Compound & Symmetry & Case & Functional & Remark & Result \\
\hline
Pd₂Pt₅Au₃Ag & #8 & - & PET-OMat-S (machine-learned potential) & - & bulk modulus 176 GPa \\
ZrCoC & #189 & - & r2SCAN+rVV10 & - & volume 11 Å³ per atom \\
SrCa3MgZn3 & Fmmm & - & DFT (PBEsol) & - & density of states within about 0.4 eV of the Fermi level 0.758 states/eV per atom; energy of mixing from Sr4MgZn3 and Ca4MgZn3 in the I4/mmm structure 9.590 meV/atom \\
Na₂FeBr₄ & #65 & Cl-on-Br substitution (5-fold site), with 6.25% chlorine & DFT (PBEsol) & - & density of states within about 0.4 eV of the Fermi level 0.467 states/eV per atom; spin polarisation near the Fermi level -99.98 %; net spin moment of the cell 16 μB; largest spin moment on one atom 3.514 μB \\
MnCo2Sn & P4/mmm & neutral Sn vacancy, 32-atom cell, from the pure elements & r2SCAN+rVV10 & - & formation energy 3.0 eV \\
CoNiCu₂ & #156 & neutral vacancy on the Ni sublattice, 36-atom simulation cell & r2SCAN+rVV10 & doubtful & net spin moment of the cell 22.07 μB \\
(010)-oriented SnZnO₂ surface & #6 & 15.3 Å thin film & HSE03 & - & theoretical band gap 1.6 eV \\
La₂ScGe₂ & #127 & neutral native La interstitial, 30-atom simulation cell & DFT (r2SCAN) & - & largest shift of a host atom 1.195 Å \\
Ag₅Cu & #38 & - & MEAM (force field) & - & lowest optical phonon at the zone centre (negative if imaginary) 62.79 cm⁻¹ \\
Pb₄SnSe₄Te & #166 & - & PET-MAD-S 1.6 (machine-learned potential) & without LO-TO splitting & highest zone-center phonon frequency 158 cm⁻¹ \\
La₂IrGe₃ & #191 & Ru-on-Ir substitution, 1 in every 4 substituted & DFT (r2SCAN) & - & lattice constant a 8.555 Å; lattice constant c 4.345 Å; mean distance from the doped site to its 3 nearest neighbours 2.422 Å; change in volume per atom -0.039 % \\
(101̄0)-oriented ScRuSi surface & #189 & 17.8 Å thin film & DFT (PBEsol) & - & density of states within about 0.2 eV of the Fermi level 0.436 states/eV per atom \\